{"formula": "RbUS4", "sg": "C2/c", "xc": "r2SCAN+rVV10", "nearest-neighbour S–S distance [Å]": 2.08, "U–S nearest-neighbor distance [Å]": 2.59, "Rb–S nearest-neighbor distance [Å]": 3.35}
{"formula": "Ca2LaIr", "sg": "Cmcm", "xc": "r2SCAN+rVV10", "spectral extent of optical hyperbolicity [eV]": 0.00, "avg. Im ε_inter for λ from 800 to 2500 nm": 32}
{"formula": "Fr2PCl5", "sg": "I4mm, no. 107", "xc": "r2SCAN+rVV10", "cell volume per atom [Å³ per atom]": 34.3}
{"formula": "K2BaCeO4", "sg": "P2/m, no. 10", "xc": "DFT-r2SCAN", "Bader partial charge averaged over K sites [e]": 0.81, "Bader partial charge averaged over Ba sites [e]": 1.49, "Bader partial charge averaged over Ce sites [e]": 2.26, "Bader partial charge averaged over O sites [e]": -1.34}
{"formula": "CsSn2Cl5", "sg": "I4/mcm", "xc": "r2SCAN+rVV10", "me* in the ab plane [m_0]": 0.38}
{"formula": "ZrTeSe", "sg": "P3m1, no. 156", "xc": "r2SCAN+rVV10", "Se-site Vzz [×10²¹ V/m²]": 2.25, "asymmetry parameter of the electric field gradient at Se": 0.00}
{"formula": "KCr5O8", "sg": "C2/m", "xc": "DFT-HSE06", "largest magnitude of the magnetisation integrated over one Cr-centred atomic sphere [Bohr magnetons]": 2.44}
{"formula": "NiPt5Se12", "sg": "C2/m, no. 12", "xc": "r2SCAN+rVV10", "Ni-site Vzz [×10²¹ V/m²]": 0.81, "asymmetry parameter of the electric field gradient at Ni": 0.11, "magnitude of e²qQ/h at the Ni site [MHz]": 3.17, "highest zero-field quadrupole resonance frequency of the Ni nuclei [MHz]": 1.59}
{"formula": "MnPd3Pt2", "sg": "Cmmm, no. 65", "xc": "DFT-r2SCAN", "cell volume per atom [Å³ per atom]": 14.9}
{"formula": "Ca2RhCu3", "sg": "R-3m", "xc": "DFT-r2SCAN", "bulk modulus [GPa]": 90}
{"formula": "CrF3·2H2O", "sg": "P2_1/c, no. 14", "xc": "r2SCAN+U+rVV10", "energy above hull (E_hull) [meV/atom]": 0.0, "density [g/cm^3]": 2.82}
{"formula": "TiNb", "sg": "P4/nmm, no. 129", "xc": "DFT-r2SCAN", "net spin moment [μB/atom]": 0.00}
{"formula": "NiHfSnS3", "sg": "Cmcm, no. 63", "xc": "r2SCAN+rVV10", "Bader partial charge averaged over Ni sites [e]": 0.18, "Bader partial charge averaged over Hf sites [e]": 2.15, "Bader partial charge averaged over Sn sites [e]": 0.91, "Bader partial charge averaged over S sites [e]": -1.08}
{"formula": "Zr2CoN", "sg": "Cmcm", "xc": "DFT-r2SCAN", "Co-site Vzz [×10²¹ V/m²]": -4.00, "asymmetry parameter of the electric field gradient at Co": 0.58, "magnitude of e²qQ/h at the Co site [MHz]": 40.6, "highest zero-field quadrupole resonance frequency of the Co nuclei [MHz]": 8.39, "N-site Vzz [×10²¹ V/m²]": -1.85, "asymmetry parameter of the electric field gradient at N": 0.03}
{"formula": "Hf2Zr2Ni2In5", "sg": "P2/m, no. 10", "xc": "DFT-r2SCAN", "ε″ (interband, 3 eV)": 17, "ε″ (interband, 5 eV)": 10}
{"formula": "SrMg3Si3", "sg": "Cmcm, no. 63", "xc": "DFT-r2SCAN", "avg. Im ε_inter for λ from 800 to 2500 nm": 8.9}
{"formula": "Ca2HgO2Br2", "sg": "C2/m, no. 12", "xc": "DFT-r2SCAN", "average electron effective mass [m_0]": 0.56}
{"formula": "SrCaAu", "sg": "I4mm", "xc": "DFT-r2SCAN", "unscreened Drude plasma frequency ħω_p [eV]": 4.59, "first (lowest) plasmon energy [eV]": 9.66, "−ε′/ε″ (633 nm)": 1.5, "solar-weighted absorptance of an optically thick sample [%]": 33, "luminous transmittance T_lum for a 10 nm thin film [%]": 57, "spectral extent of optical hyperbolicity [eV]": 0.00}
{"formula": "Y2TaRh4Ge3", "sg": "P-4m2, no. 115", "xc": "DFT-r2SCAN", "avg. Im ε_inter for λ from 800 to 2500 nm": 30}
{"formula": "MgRhGa2", "sg": "P21/c", "xc": "DFT-r2SCAN", "resistivity × MFP, worst axis [×10⁻¹⁶ Ω m²]": 48.5}
{"formula": "(AsCl4)(AsF6)", "sg": "P4/n", "xc": "r2SCAN+rVV10", "energy separation between the two highest valence bands [eV]": 0.00}
{"formula": "K2HfCl2F4", "sg": "C2/m, no. 12", "xc": "r2SCAN shifted to the HSE06 gap", "direct absorption edge (α = 1 μm⁻¹) [eV]": 7.41, "theoretical offset of the absorption onset above the band gap [eV]": 0.05, "direct absorption edge (α = 10 μm⁻¹) [eV]": 7.46, "direct-transition absorption coefficient α(589 nm) [per μm]": 0.00, "ideal solar cell efficiency η (thickness L = 0.5 μm, direct absorption) [%]": 0.0}
{"formula": "K2HgF5", "sg": "C2/c, no. 15", "xc": "DFT-r2SCAN", "number of electrons in occupied 3p states per K atom": 6.0, "centroid of the occupied K 3p PDOS (E_VBM = 0) [eV]": -10.73, "number of electrons in occupied 5d states per Hg atom": 9.5, "centroid of the occupied Hg 5d PDOS (E_VBM = 0) [eV]": -5.21, "number of electrons in occupied 2p states per F atom": 5.7, "centroid of the occupied F 2p PDOS (E_VBM = 0) [eV]": -2.44}
{"formula": "SrPd2Si", "sg": "Pmmn, no. 59", "xc": "DFT-r2SCAN", "number of electrons in occupied 4d states per Pd atom": 9.4, "occupied Pd 4d band center relative to the Fermi level [eV]": -3.61, "number of electrons in occupied 3p states per Si atom": 3.2, "occupied Si 3p band center relative to the Fermi level [eV]": -3.38}